DFT results

ilmenite-type NiMnO3 (R-3) by r2SCAN+rVV10 -> mass per unit volume 5.83 g/cm3, E_compound − E_competing phases -59 meV atom⁻¹, E_coh 5.19 eV atom⁻¹
bismuth oxide fluoride (I4mm) by PBE -> mass per unit volume 8.27 g/cm3, E_compound − E_competing phases 48 meV atom⁻¹, E_coh 4.02 eV atom⁻¹ [measured: BiOF (zavaritskite, P4/nmm): density = 9 g/cm³ (synthetic)]
CaLa2TiO6 (P21/c) by r²SCAN -> mass per unit volume 5.65 g/cm3, E_compound − E_competing phases 6 meV atom⁻¹, E_coh 6.75 eV atom⁻¹
Ti4Re3Cu (Im-3m) by r²SCAN -> mass per unit volume 11.44 g/cm3, E_coh 6.02 eV atom⁻¹, total density of states (TDOS) at E_F 0.84 per eV per atom
Hg3F2 (I4/mmm) by r2SCAN+D4 -> mass per unit volume 9.88 g/cm3, E_compound − E_competing phases 68 meV atom⁻¹
(AsCl3)(AsF3) (P-1) by r2SCAN+rVV10 -> mass per unit volume 2.92 g/cm3, E_compound − E_competing phases 19 meV atom⁻¹, E_coh 3.17 eV atom⁻¹
sodium cyanamide (Fdd2) by r2SCAN+rVV10 -> mass per unit volume 2.01 g/cm3, E_compound − E_competing phases 48 meV atom⁻¹, E_coh 4.47 eV atom⁻¹
ThZr2O6 (C2/c) by r²SCAN -> mass per unit volume 7.11 g/cm3, E_compound − E_competing phases 48 meV atom⁻¹, E_coh 7.66 eV atom⁻¹
YScSi3 (Fmmm) by r²SCAN -> mass per unit volume 3.76 g/cm3, E_compound − E_competing phases 63 meV atom⁻¹, E_coh 5.10 eV atom⁻¹, total density of states (TDOS) at E_F 0.31 per eV per atom
Sc2MnH6 (Fm-3m) by r²SCAN -> mass per unit volume 3.65 g/cm3, E_coh 3.34 eV atom⁻¹, total density of states (TDOS) at E_F 0.354 per eV per atom
WIrB (Pnma) by PBE -> mass per unit volume 17.52 g/cm3, E_compound − E_competing phases 127 meV atom⁻¹, E_coh 7.56 eV atom⁻¹, total density of states (TDOS) at E_F 0.31 per eV per atom
NbW3B2 (Fmm2) by r²SCAN -> mass per unit volume 14.65 g/cm3, E_compound − E_competing phases 79 meV atom⁻¹, E_coh 7.46 eV atom⁻¹, total density of states (TDOS) at E_F 0.47 per eV per atom
NaAlSn2 (I-42d) by PBE -> mass per unit volume 4.21 g/cm3, E_compound − E_competing phases 11 meV atom⁻¹, E_coh 2.82 eV atom⁻¹
MnFeO2(OH)2 (Fdd2) by r²SCAN -> mass per unit volume 4.44 g/cm3, E_coh 4.54 eV atom⁻¹
ArFe2F6 (Fd-3m) by r2SCAN+rVV10 -> mass per unit volume 3.22 g/cm3, E_compound − E_competing phases 27 meV atom⁻¹, E_coh 4.02 eV atom⁻¹
Zr2Ga (I4/mcm) by r²SCAN -> mass per unit volume 6.86 g/cm3, E_compound − E_competing phases -13 meV atom⁻¹, E_coh 5.27 eV atom⁻¹, total density of states (TDOS) at E_F 0.85 per eV per atom
TaCr2 (P63/mmc) by PBE -> mass per unit volume 11.34 g/cm3, E_compound − E_competing phases 10 meV atom⁻¹, E_coh 5.57 eV atom⁻¹, total density of states (TDOS) at E_F 0.86 per eV per atom [measured: density = 11.2 g/cm³ (C14)]
BaSr2WO6 (F-43m) by r²SCAN -> mass per unit volume 6.28 g/cm3, E_compound − E_competing phases 86 meV atom⁻¹, E_coh 5.97 eV atom⁻¹
Pd2SeCl2 (Imm2) by r2SCAN+rVV10 -> mass per unit volume 5.64 g/cm3, E_compound − E_competing phases 110 meV atom⁻¹, E_coh 3.31 eV atom⁻¹, total density of states (TDOS) at E_F 0.47 per eV per atom
MgWNi6 (P4/mmm) by r²SCAN -> mass per unit volume 10.01 g/cm3, E_coh 4.79 eV atom⁻¹, total density of states (TDOS) at E_F 0.171 per eV per atom
rubidium calcium bromide (Pnma) by PBE -> mass per unit volume 3.34 g/cm3, E_compound − E_competing phases -20 meV atom⁻¹, E_coh 3.33 eV atom⁻¹
Nb5Si4 (Cmce) by r²SCAN -> mass per unit volume 6.56 g/cm3, E_compound − E_competing phases 99 meV atom⁻¹, E_coh 6.24 eV atom⁻¹, total density of states (TDOS) at E_F 0.67 per eV per atom
LaBi2O4Cl (P4/mmm) by PBE -> mass per unit volume 7.39 g/cm3, E_coh 4.89 eV atom⁻¹
mercury(II) bromide iodide (P213) by r2SCAN+D4 -> mass per unit volume 5.73 g/cm3, E_compound − E_competing phases 47 meV atom⁻¹